* iodine adatom on the (111) surface of rhodium: detailed balance with unit sticking on RPBE//rev-vdW-DF2 (remark: the same calculation in rev-vdW-DF2 missed its lab check on binding energies) log10 of the thermal desorption rate constant k_des in s⁻¹ at 200 °C -13.5, log10 of the thermal desorption rate constant k_des in s⁻¹ at 300 °C -8.7, log10 of the thermal desorption rate constant k_des in s⁻¹ at 400 °C -5.3
* BH3 adsorbed on Ru(0001): detailed balance with unit sticking on RPBE//rev-vdW-DF2 (remark: the same calculation in rev-vdW-DF2 missed its lab check on binding energies) log10 of the thermal desorption rate constant k_des in s⁻¹ at 200 °C -8.3, log10 of the thermal desorption rate constant k_des in s⁻¹ at 300 °C -3.9, log10 of the thermal desorption rate constant k_des in s⁻¹ at 400 °C -0.8
* cyclic fragment cyclo[CH(SiCl3)CHCHCHCH] on the Si-terminated IrSi(011) slab (cell axes b < a < c): detailed balance with unit sticking on rev-vdW-DF2 (remark: this method missed its lab check on binding energies) log10 of the thermal desorption rate constant k_des in s⁻¹ at 200 °C 0.6, log10 of the thermal desorption rate constant k_des in s⁻¹ at 300 °C 3.8, log10 of the thermal desorption rate constant k_des in s⁻¹ at 400 °C 6.1
* HCHO on Si-terminated h-MoSi2(10-11): detailed balance with unit sticking on r2SCAN+rVV10//rev-vdW-DF2 (remark: the same calculation in rev-vdW-DF2 missed its lab check on binding energies) log10 of the thermal desorption rate constant k_des in s⁻¹ at 200 °C -5.2, log10 of the thermal desorption rate constant k_des in s⁻¹ at 300 °C -1.4, log10 of the thermal desorption rate constant k_des in s⁻¹ at 400 °C 1.3
* Mo(110) with adsorbed MoBr4: detailed balance with unit sticking on RPBE//rev-vdW-DF2 (remark: the same calculation in rev-vdW-DF2 missed its lab check on binding energies; some starts fell apart, so it may be short-lived) log10 of the thermal desorption rate constant k_des in s⁻¹ at 200 °C -24.5, log10 of the thermal desorption rate constant k_des in s⁻¹ at 300 °C -17.1, log10 of the thermal desorption rate constant k_des in s⁻¹ at 400 °C -12.0
* HI adsorbed on Al/Rh-terminated RhAl(110): detailed balance with unit sticking on r2SCAN+rVV10//rev-vdW-DF2 (remark: the same calculation in rev-vdW-DF2 missed its lab check on binding energies; some starts fell apart, so it may be short-lived) log10 of the thermal desorption rate constant k_des in s⁻¹ at 200 °C 7.2, log10 of the thermal desorption rate constant k_des in s⁻¹ at 300 °C 8.4, log10 of the thermal desorption rate constant k_des in s⁻¹ at 400 °C 9.3
* CH3CCH* on Al-terminated Al3Ti(110): detailed balance with unit sticking on RPBE//rev-vdW-DF2 (remark: the same calculation in rev-vdW-DF2 missed its lab check on binding energies) log10 of the thermal desorption rate constant k_des in s⁻¹ at 200 °C 6.5, log10 of the thermal desorption rate constant k_des in s⁻¹ at 300 °C 8.4, log10 of the thermal desorption rate constant k_des in s⁻¹ at 400 °C 9.7
* CH3C(CH2)OH adsorbed on Ru/Si-terminated CsCl-type RuSi(110): detailed balance with unit sticking on rev-vdW-DF2 (remark: this method missed its lab check on binding energies) log10 of the thermal desorption rate constant k_des in s⁻¹ at 200 °C 7.8, log10 of the thermal desorption rate constant k_des in s⁻¹ at 300 °C 9.3, log10 of the thermal desorption rate constant k_des in s⁻¹ at 400 °C 10.4
* Pt(111) with adsorbed CO: detailed balance with unit sticking on rev-vdW-DF2 (remark: this method missed its lab check on binding energies) log10 of the thermal desorption rate constant k_des in s⁻¹ at 200 °C -3.7, log10 of the thermal desorption rate constant k_des in s⁻¹ at 300 °C -0.2, log10 of the thermal desorption rate constant k_des in s⁻¹ at 400 °C 2.2
* C2H4 adsorbed on N/Ti-terminated TiN(100): detailed balance with unit sticking on r2SCAN+rVV10//rev-vdW-DF2 (remark: the same calculation in rev-vdW-DF2 missed its lab check on binding energies) log10 of the thermal desorption rate constant k_des in s⁻¹ at 200 °C 10.3, log10 of the thermal desorption rate constant k_des in s⁻¹ at 300 °C 11.1, log10 of the thermal desorption rate constant k_des in s⁻¹ at 400 °C 11.6
* CH3N(CH3)CHCH2 on (010)-oriented NiSi with a mixed Ni/Si terminating layer (crystal axes chosen so that b < a < c): detailed balance with unit sticking on rev-vdW-DF2 (remark: this method missed its lab check on binding energies) log10 of the thermal desorption rate constant k_des in s⁻¹ at 200 °C -1.6, log10 of the thermal desorption rate constant k_des in s⁻¹ at 300 °C 2.1, log10 of the thermal desorption rate constant k_des in s⁻¹ at 400 °C 4.6
* MoO2Cl2 adsorbed on Si-terminated Mo3Si(110): detailed balance with unit sticking on optB88-vdW//rev-vdW-DF2 (remark: the same calculation in rev-vdW-DF2 missed its lab check on binding energies) log10 of the thermal desorption rate constant k_des in s⁻¹ at 200 °C -12.2, log10 of the thermal desorption rate constant k_des in s⁻¹ at 300 °C -6.9, log10 of the thermal desorption rate constant k_des in s⁻¹ at 400 °C -3.2
* CH3CHCO adsorbed on Co(0001): detailed balance with unit sticking on optB88-vdW//rev-vdW-DF2 (remark: the same calculation in rev-vdW-DF2 missed its lab check on binding energies) log10 of the thermal desorption rate constant k_des in s⁻¹ at 200 °C 1.7, log10 of the thermal desorption rate constant k_des in s⁻¹ at 300 °C 4.5, log10 of the thermal desorption rate constant k_des in s⁻¹ at 400 °C 6.5
* C6H6* on Si-terminated Mo5Si3(110): detailed balance with unit sticking on r2SCAN+rVV10//rev-vdW-DF2 (remark: the same calculation in rev-vdW-DF2 missed its lab check on binding energies) log10 of the thermal desorption rate constant k_des in s⁻¹ at 200 °C 10.9, log10 of the thermal desorption rate constant k_des in s⁻¹ at 300 °C 12.0, log10 of the thermal desorption rate constant k_des in s⁻¹ at 400 °C 12.8
* Cu(111) with adsorbed Al(CH3)I2: detailed balance with unit sticking on r2SCAN+rVV10//rev-vdW-DF2 (remark: the same calculation in rev-vdW-DF2 missed its lab check on binding energies) log10 of the thermal desorption rate constant k_des in s⁻¹ at 200 °C -11.5, log10 of the thermal desorption rate constant k_des in s⁻¹ at 300 °C -6.6, log10 of the thermal desorption rate constant k_des in s⁻¹ at 400 °C -3.2
* Al(CH3CH(CH2)CH3)Cl2 adsorbed on Al/Sc-terminated Al3Sc(111): detailed balance with unit sticking on rev-vdW-DF2 (remark: this method missed its lab check on binding energies) log10 of the thermal desorption rate constant k_des in s⁻¹ at 200 °C -2.0, log10 of the thermal desorption rate constant k_des in s⁻¹ at 300 °C 1.4, log10 of the thermal desorption rate constant k_des in s⁻¹ at 400 °C 3.8